{"formula": "amorphous form of In₂O₃", "case": "O atom (bonded to 3 In; 3.71 Å from the defect) at interstitial H (charge -1; as a hydroxyl; nearest metals In at 2.6 Å, In at 2.7 Å, In at 3.0 Å, In at 3.2 Å and In at 3.2 Å)", "xc": "HSE06 on r2SCAN geometries", "remark": "such values missed their lab check; a learned potential made the glass; it may ionize in a larger cell; metals trap two of the electrons, and in HSE06 such forms are almost never as stable as charge +1; includes a lasting rearrangement of the glass", "electric quadrupole coupling constant C_Q of the O-17 nucleus [MHz]": 4.90}
{"formula": "low-density amorphous structure of InGaZnO₄ at 5.24 grams per cubic centimetre", "case": "O atom (bonded to 1 Ga and 2 Zn at 1.81 to 1.93 Å), pristine, quenched model 6", "xc": "LAK on r2SCAN geometries", "remark": "such values missed their lab check; a learned potential made the glass", "electric quadrupole coupling constant C_Q of the O-17 nucleus [MHz]": 4.29}
{"formula": "amorphous In-Ga-Zn-O (In:Ga:Zn = 1:3:6)", "case": "O atom (bonded to 1 In, 1 Ga and 1 Zn at 1.82 to 2.16 Å), pristine, quenched model 1", "xc": "r2SCAN with semicore states", "remark": "such values missed their lab check; a learned potential made the glass", "electric quadrupole coupling constant C_Q of the O-17 nucleus [MHz]": 4.22}
{"formula": "amorphous In-Ga-Zn-O (In:Ga:Zn = 3:1:2)", "case": "O atom (bonded to 3 In at 2.01 to 2.21 Å), pristine, quenched model 5", "xc": "HSE06 on r2SCAN geometries", "remark": "such values missed their lab check; a learned potential made the glass", "electric quadrupole coupling constant C_Q of the O-17 nucleus [MHz]": 4.61}
{"formula": "amorphous In-Ga-Zn-O (In:Ga:Zn = 10:1:1)", "case": "O atom (bonded to 3 In at 2.05 to 2.15 Å), pristine, quenched model 2", "xc": "HSE06 on r2SCAN geometries", "remark": "such values missed their lab check; a learned potential made the glass", "electric quadrupole coupling constant C_Q of the O-17 nucleus [MHz]": 5.16}
{"formula": "amorphous In-Zn oxide (In:Zn = 1:2)", "case": "O atom (bonded to 1 In and 3 Zn; 2.63 Å from the defect) at an O vacancy (charge 0; the missing O was bonded to 1 In and 3 Zn; nearest metals In at 1.3 Å, Zn at 1.7 Å, Zn at 2.4 Å, Zn at 2.6 Å and Zn at 3.5 Å)", "xc": "LAK on r2SCAN geometries", "remark": "such values missed their lab check; a learned potential made the glass", "electric quadrupole coupling constant C_Q of the O-17 nucleus [MHz]": -0.65}
{"formula": "amorphous In-Ga-Zn-O (In:Ga:Zn = 2:1:1)", "case": "O atom (bonded to 3 In and 1 Ga; 3.44 Å from the defect) at an O vacancy (charge 0; the missing O was bonded to 2 In and 2 Zn; nearest metals Zn at 1.6 Å, In at 1.9 Å, In at 2.2 Å, Zn at 2.4 Å and In at 3.5 Å)", "xc": "r2SCAN", "remark": "such values missed their lab check; a learned potential made the glass", "electric quadrupole coupling constant C_Q of the O-17 nucleus [MHz]": -3.53, "asymmetry parameter η of the electric field gradient tensor": 0.21}
{"formula": "non-crystalline Ga-Zn oxide of metal composition Ga:Zn = 1:5", "case": "O atom (bonded to 4 Zn; 3.45 Å from the defect) at an O vacancy (charge +2; the missing O was bonded to 4 Zn; nearest metals Zn at 2.3 Å, Zn at 2.7 Å, Zn at 2.8 Å, Zn at 3.4 Å and Zn at 3.7 Å)", "xc": "LAK on r2SCAN geometries", "remark": "such values missed their lab check; a learned potential made the glass; the sign means little, as η is near 1", "electric quadrupole coupling constant C_Q of the O-17 nucleus [MHz]": -1.83}
{"formula": "non-crystalline In-Zn oxide of metal composition In:Zn = 1:5", "case": "O atom (bonded to 4 Zn; 3.06 Å from the defect) at interstitial H (charge -1; as a hydroxyl; nearest metals Zn at 2.4 Å, Zn at 2.5 Å, Zn at 2.5 Å, Zn at 2.6 Å and Zn at 2.7 Å)", "xc": "LAK on r2SCAN geometries", "remark": "such values missed their lab check; a learned potential made the glass; metals trap two of the electrons, and in HSE06 such forms are almost never as stable as charge +1; includes a lasting rearrangement of the glass", "electric quadrupole coupling constant C_Q of the O-17 nucleus [MHz]": 1.01}
{"formula": "amorphous In-Ga-Zn-O (In:Ga:Zn = 3:1:1)", "case": "O atom (bonded to 4 In; 3.93 Å from the defect) at an O vacancy holding one H (charge +1; as H on metal; the missing O was bonded to 3 In; nearest metals In at 2.0 Å, In at 2.1 Å, In at 2.2 Å, In at 3.2 Å and Ga at 3.6 Å)", "xc": "LAK on r2SCAN geometries", "remark": "such values missed their lab check; a learned potential made the glass", "electric quadrupole coupling constant C_Q of the O-17 nucleus [MHz]": 2.58}
{"formula": "amorphous In-Ga-Zn-O (In:Ga:Zn = 1:1:4)", "case": "O atom (bonded to 1 Ga and 2 Zn; 2.87 Å from the defect) at interstitial H (charge -1; as H on metal; nearest metals Ga at 1.5 Å, Ga at 2.3 Å, Zn at 2.5 Å, Zn at 3.0 Å and Ga at 3.1 Å)", "xc": "HSE06 on r2SCAN geometries", "remark": "such values missed their lab check; a learned potential made the glass; usually not the lowest form at this charge", "electric quadrupole coupling constant C_Q of the O-17 nucleus [MHz]": 3.76}
{"formula": "amorphous In-Ga-Zn-O (In:Ga:Zn = 3:2:1)", "case": "O atom (of a hydroxyl; neighbours In at 2.09 Å (which has 5 O), In at 2.19 Å (6 O); H at 0.985 Å; 0.98 Å from the defect) at interstitial H (charge +1; as a hydroxyl; nearest metals In at 2.5 Å, In at 2.7 Å, In at 2.7 Å, In at 2.9 Å and Ga at 2.9 Å)", "xc": "LAK on r2SCAN geometries", "remark": "such values missed their lab check; a learned potential made the glass; the sign means little, as η is near 1", "electric quadrupole coupling constant C_Q of the O-17 nucleus [MHz]": 5.22, "asymmetry parameter η of the electric field gradient tensor": 0.99}